## Ba₂SI₂ (R3̄m)
r²SCAN+rVV10 results
mean electron effective mass: 0.88 electron masses

## lithium strontium antimonide (LiSrSb) (Pnma)
r²SCAN+rVV10 shifted to the HSE06 gap results
theoretical onset above band gap: 0.58 eV
onset of direct absorption at 10 per μm: 2.42 eV
direct absorption at 589 nm: 4.5 per μm
efficiency of an ideal solar cell 0.5 μm thick by direct absorption: 19.0 %

## CsCl-type TbCd
r²SCAN results
wavelength (dip in reflectance): 400 nm
reflectance (dip in reflectance): 43 %

## tantalum carbide (Ta₃C₂) (P3̄m1)
r²SCAN results
field gradient Vzz (C): 0.42 ×10²¹ V/m²
field gradient's asymmetry (C): 0.00

## Ba2MgAu4Sb3 (P-4m2)
r²SCAN+rVV10 results
formation energy: -0.69 eV per atom

## C₁₂H₁₄Br₂CdN₂ (P2₁/c)
r²SCAN+rVV10 results
electrons per atom (filled shells, N 2p): 3.5
band centre from the valence band top (filled shells, N 2p): -4.10 eV
electrons per atom (filled shells, H 1s): 0.7
band centre from the valence band top (filled shells, H 1s): -5.44 eV
electrons per atom (filled shells, Cd 4d): 10
band centre from the valence band top (filled shells, Cd 4d): -6.78 eV

## C₁₈H₉F₄N₃O₄ (P1̄)
r²SCAN+rVV10 results
electrons per atom (filled shells, C 2p): 2.6
band centre from the valence band top (filled shells, C 2p): -4.88 eV
electrons per atom (filled shells, H 1s): 0.7
band centre from the valence band top (filled shells, H 1s): -5.50 eV
electrons per atom (filled shells, O 2p): 4.5
band centre from the valence band top (filled shells, O 2p): -3.61 eV

## Ca2ZnAsP (Cmc21)
r²SCAN shifted to the HSE06 gap results
refractive index at long wavelengths: 2.95
electronic permittivity: 8.69
refractive index at 589 nm: 3.48
birefringence at long wavelengths: 0.030
birefringence at 589 nm: 0.114
onset of direct absorption at 1 per μm: 1.93 eV

## Pt5GaP (P4/mmm)
r²SCAN results
states at Fermi level with spin-orbit coupling: 0.14 per eV per atom

## rubidium uranium fluoride (Rb₃UF₈) (I4/mmm)
r²SCAN+U shifted to the HSE06 gap results
refractive index at 589 nm (across c): 1.51
refractive index at 589 nm (along c): 1.50

## Pd₇Pt intermetallic (Fm3̄m)
r²SCAN results
states at Fermi level with spin-orbit coupling: 1.65 per eV per atom

## potassium mercury bromide (K₂Hg₂Br₅) (C2/m)
r²SCAN+rVV10 results
volume: 33.5 Å³ per atom

## Hf2Sb3Te (Cm)
r²SCAN+rVV10 results
colour CIELAB (L*): 75
colour CIELAB (a*): -3
colour CIELAB (b*): 1
colour CIELAB (C*): 4

## Mg₃NiPd₂ intermetallic (P4/mmm)
r²SCAN results
bulk modulus: 101 GPa

## Tb₃NS₃ (Pnma)
r²SCAN results
elastic constant (C11): 122 GPa
elastic constant (C12): 46.2 GPa
elastic constant (C13): 46.0 GPa
elastic constant (C22): 163 GPa
elastic constant (C23): 56.2 GPa
elastic constant (C33): 94.9 GPa

## BaMn₂Si₂O₇ (C2/c)
r²SCAN+U results
nearest neighbours (Si–O): 1.61 Å
nearest neighbours (Mn–O): 2.03 Å
nearest neighbours (Ba–O): 2.70 Å

## NaSr3NbO6 (R-3c)
r²SCAN results
distance to the next valence band: 0.00 eV

## EuSiTeO₆ (P312)
r²SCAN results
formation energy: -2.27 eV per atom

## Ru₃GaAl₂ intermetallic (Cmmm)
r²SCAN results
shear modulus: 114 GPa
Young's modulus: 292 GPa
Poisson ratio: 0.28
density: 8.87 g/cm³
hydrostatic bulk modulus: 224 GPa
universal anisotropy index: 0.22

## zirconium titanium nitride (ZrTi₃N₄) (Cmmm)
r²SCAN results
resistivity times mean free path along worst axis: 7.17 ×10⁻¹⁶ Ω m²

## NbV₄Ga intermetallic (Cmmm)
r²SCAN results
largest spin moment within a sphere: 1.20 μB

## Y₄CoSn₈ intermetallic (Pmm2)
r²SCAN results
elastic constant (C44): 36.2 GPa
elastic constant (C55): 38.2 GPa
elastic constant (C66): 54.9 GPa

## thallium rhenium bromide (Tl₂ReBr₆) (P1̄)
r²SCAN+rVV10 results
nearest neighbours (Re–Br): 2.51 Å
nearest neighbours (Tl–Br): 3.35 Å

## Rh₆CuZn₅ intermetallic (Immm)
r²SCAN results
unscreened plasma energy of free electrons: 5.31 eV
least unscreened plasma energy over polarisations: 4.97 eV
lowest plasmon: 19.19 eV
plasmonic quality −ε1/ε2 at 633 nm: 0.18
sunlight absorbed by an opaque piece: 33 %
daylight through a 10 nm film: 31 %